ωB97M(2)//PBE0-D3(BJ) run on gas-phase reaction Sr(dmap)2 + H2O → Sr(OH)(dmap) + Hdmap, dmap: 1-dimethylamino-2-propoxo (remark: not checked against measurements) finished: reaction enthalpy at 298 K = 45.7 kJ mol⁻¹
HSE06 on r²SCAN geometries run on a-InGaZnO (In:Ga:Zn = 4:2:3), O atom (bonded to 3 In and 1 Zn; 3.03 Å from the defect) at an O vacancy holding one H (charge +1; as H on metal; the missing O was bonded to 3 In and 1 Zn; nearest metals In at 1.9 Å, Zn at 2.0 Å, In at 2.5 Å, In at 3.1 Å and Zn at 3.5 Å) (remark: such values missed their lab check; a learned potential made the glass) finished: ¹⁷O quadrupolar coupling constant C_Q = -3.69 MHz
r²SCAN+rVV10 run on unsupported 12-cation-layer (011) slab cleaved from ferroelectric o-ZrO2 (Pca21), c-axis polarization, 1×2 surface periodicity, positive face gaining and negative face losing 1 O²⁻ per 76 Å² (remark: not checked against measurements; the k-mesh can miss a band edge) finished: electron affinity of the P+ face measured from the bulk EC = 1.88 eV, bulk-referenced electron affinity (negative polarization face) = 1.97 eV
scalar-relativistic LDA run on isolated system of one neutral silicon atom and one neutral lanthanum atom, lowest state found, impact parameter b = 0, vs. Ecm (remark: not checked against measurements) finished: minimum approach distance at an energy of 1000 eV = 0.560 Å, minimum approach distance at an energy of 3000 eV = 0.3788 Å
HSE run on polar orthorhombic Hf0.5Zr0.5O2 (space group Pca2_1) with 6.25% of the cations replaced by Y and 3.12% of the anions replaced by F, fully relaxed (zero stress), one Hf15Zr15Y2O62F2 SQS realization, single ferroelectric domain, Voigt axes 1 ∥ long lattice vector and 3 ∥ P counted from fluorite (remark: not checked against measurements) finished: piezoelectric stress coefficient e33 = -1.27 C/m2, piezoelectric stress coefficient e31 = -1.83 C/m2, piezoelectric stress coefficient e32 = -1.52 C/m2, piezoelectric stress coefficient e15 = -0.31 C/m2, piezoelectric stress coefficient e24 = 0.56 C/m2
r²SCAN run on Al substituting for Co at the coincidence interface of B20 CoSi(001) with O-terminated α-quartz SiO2(0001), substituting for Co 0.5 Å from the interface plane, towards the SiO2, one solute atom per 1.54 nm², matched at 8:7 surface cells, rotated by 0°, SiO2 strained by 2.9% and 1.8% (remark: not checked against measurements; an idealized interface, with no sites tried inside the SiO2; the partner has distorted; the host has moments that may be an artifact; the interface was relaxed in a higher electronic state; the boundary rebuilt around the solute; the solute relaxes over 1 Å off that site) finished: E_seg vs. substitutional solute in bulk CoSi (E_seg < 0: segregation favored) = -2.36 eV
HSE06 on r²SCAN geometries run on amorphous InGaZnO4, In atom (neighbours O at 2.11, 2.12, 2.13 and 2.27 Å; nearest metal Zn at 3.04 Å; 2.05 Å from the defect) with the most spin in its sphere at an O vacancy (charge +1; the missing O was bonded to 1 In and 3 Zn; nearest metals Zn at 2.0 Å, In at 2.1 Å, Zn at 2.2 Å, Zn at 2.5 Å and Zn at 3.4 Å) (remark: a learned potential made the glass; it may ionize in a larger cell; this form is never the stable one in HSE06) finished: integrated s spin density within the atom's PAW sphere = 0.107 electrons, α minus β p-electron population in the atom's PAW sphere = 0.052 electrons, d contribution to the atomic spin moment inside the PAW sphere = 0.008 electrons
r²SCAN run on Ag at the coincidence interface of Cu(111) with Ta-terminated trigonal Ta2N(0001), most stable site, one solute atom per 0.72 nm², matched at 13:9 surface cells, rotated by 13.9°, Ta2N strained by -1.2% and -1.2% (remark: an idealized interface, with no sites tried inside the Ta2N) finished: nearest Cu neighbor distance of the Ag solute = 2.59 Å, Bader partial charge of the Ag impurity atom = -0.18 e, Voronoi cell volume of the Ag solute = 12.6 Å^3